Computed values

At the PBEsol+D3(BJ) level, Al(In) (site 1 of 4) in In4Te2SeS (R3m) (1 in every 16 substituted) (remark: doubtful: it includes the strain energy of another functional's geometry) shows a ΔE_sub of -0.13 eV.
At the MS0 level, As(P) in CoPSe (Pca21) (1 in every 8 substituted) (remark: doubtful: it includes the strain energy of another functional's geometry) shows a ΔE_sub of 0.21 eV.
At the OFR2 level, Mn(Si) in NiSi (Pmmn) (1 in every 16 substituted) (remark: doubtful: it includes the strain energy of another functional's geometry) shows a ΔE_sub of 0.69 eV.
According to DFT-r2SCAN, Se(P) in Cr6AlP (Pm-3) (1 in every 4 substituted) has a ΔE_sub of 2.16 eV.
At the DFT (LDA) level, Te substituting for Se (site 2 of 2) in Cd2Zn2SSe3 (Amm2) (1 in 12) (remark: doubtful: it includes the strain energy of another functional's geometry) shows a ΔE_sub of 0.59 eV.
According to MS-PBEl, As(N) in Sr2RhPtN (P4/mmm) (1 in every 6 substituted) (remark: doubtful: it includes the strain energy of another functional's geometry) has a ΔE_sub of 1.75 eV.
According to mBEEF, Pt(Rh) in C15 LuRh2 (Fd-3m) (1 in every 16 substituted) (remark: doubtful: it includes the strain energy of another functional's geometry) has a ΔE_sub of -0.64 eV.
According to optB88-vdW, Na(Cu) (site 2 of 2) in Cu2ZnGeTe4 (I-4) (1 in every 8 substituted) (remark: doubtful: it includes the strain energy of another functional's geometry) has a ΔE_sub of -0.99 eV.
At the AM05 level, Bi substituting for Sn (site 3 of 5) in SiSn (C2) (1 in 15) (remark: doubtful: it includes the strain energy of another functional's geometry) shows a ΔE_sub of 0.78 eV.
At the DFT-HSE06 level, Zn substituting for Al (11-fold site) in MgPtAl5 (P4/mmm) (1 in 20) (remark: doubtful: it includes the strain energy of another functional's geometry) shows a ΔE_sub of 0.21 eV.
At the DFT-r2SCAN level, Cl(F) (site 1 of 2) in CaIrO3-type NaCoF3 (1 in every 18 substituted) (remark: doubtful: the cell isn't fully relaxed) shows a ΔE_sub of 2.79 eV.
At the mBEEF level, In substituting for Ag (site 3 of 3) in CaAg6Al6 (C2/m) (1 in 12) (remark: doubtful: it includes the strain energy of another functional's geometry) shows a ΔE_sub of 0.83 eV.
According to BEEF-vdW, Au(Zn) (site 2 of 2) in Zn3Ta2O8 (C2/c) (1 in every 6 substituted) (remark: doubtful: it includes the strain energy of another functional's geometry) has a ΔE_sub of 4.67 eV.
At the MACE-MPA-0 (machine-learned potential) level, Mg(Cu) in SrCuTaS4 (P21/m) (1 in every 4 substituted) shows a ΔE_sub of -1.22 eV.
At the DFT-HSE06 level, Co(Fe) in eldfellite (NaFeS2O8) (1 in every 4 substituted) (remark: not the ground state) shows a ΔE_sub of 1.40 eV.
According to DFT-r2SCAN, Ge(P) in BaNi2P2O8 (R-3) (1 in every 8 substituted) (remark: not the ground state; doubtful: it includes the strain energy of another functional's geometry) has a ΔE_sub of 4.60 eV.
At the vdW-DF-C09 level, Ta(Sc) in delafossite ScCuO2 (R-3m) (1 in every 7 substituted) (remark: doubtful: it includes the strain energy of another functional's geometry) shows a ΔE_sub of 4.70 eV.
At the PET-OMat-S (machine-learned potential) level, Bi substituting for Te (site 1 of 2) in CsRbAg2ZrTe4 (P2) (1 in 16) shows a ΔE_sub of 1.95 eV.
At the r²SCAN+D3(BJ) level, Zn(Pt) (site 3 of 4) in Nb2Pt9Al (P4/mmm) (1 in every 18 substituted) shows a ΔE_sub of 1.08 eV.
At the DFT-HSE06 level, Te(B) in AlB2-type TaB2 (1 in every 16 substituted) shows a ΔE_sub of 11.05 eV.
According to r²SCAN+SOC, Zn(Al) (next to 4 Sb) in GaAl2PSb2 (P3m1) (1 in every 18 substituted) (remark: doubtful: it includes the strain energy of another functional's geometry) has a ΔE_sub of 0.58 eV.
According to r²SCAN+rVV10, Nb(W) (next to 6 Mo and 2 W) in W5Mo7 (C2/m) (1 in every 15 substituted) has a ΔE_sub of -0.41 eV.
According to mBEEF, S(Sb) (site 2 of 3) in Ga5Al2P4Sb3 (Cm) (1 in every 9 substituted) (remark: doubtful: it includes the strain energy of another functional's geometry) has a ΔE_sub of -0.33 eV.
At the DFT-r2SCAN level, Sc(Cu) in anti-ReO3 Cu3N (1 in every 24 substituted) (remark: doubtful) shows a ΔE_sub of -0.98 eV.
According to optB86b-vdW, Sc(Mg) in MgB4 (Pnma) (1 in every 8 substituted) (remark: doubtful: it includes the strain energy of another functional's geometry) has a ΔE_sub of -0.75 eV.
According to r²SCAN+rVV10, Sn substituting for Ge (site 2 of 3) in Ge3Sb2SeTe5 (P1) (1 in 9) has a ΔE_sub of -0.43 eV.
At the r²SCAN+SOC level, Sn(Ga) in Sr2RhGa (R3m) (1 in every 7 substituted) (remark: doubtful: it includes the strain energy of another functional's geometry) shows a ΔE_sub of 0.21 eV.
According to DFT-HSE06, P(N) in LaNiSiN (P4/nmm) (1 in every 8 substituted) has a ΔE_sub of 1.45 eV.
At the DFT-PBEsol level, F(O) (site 1 of 3) in GeGa2O4 (Ama2) (1 in every 24 substituted) shows a ΔE_sub of 1.16 eV.
At the r²SCAN+SOC level, Ag(Ru) in RuNiCu (P3m1) (1 in every 9 substituted) (remark: doubtful: it includes the strain energy of another functional's geometry) shows a ΔE_sub of 0.67 eV.
According to r²SCAN+SOC, In(Au) in PdAuO2 (P63/mmc) (1 in every 8 substituted) has a ΔE_sub of -1.14 eV.
At the BEEF-vdW level, N(O) (site 2 of 5) in MgZn4O5 (R3m) (1 in every 20 substituted) (remark: doubtful: it includes the strain energy of another functional's geometry) shows a ΔE_sub of 4.69 eV.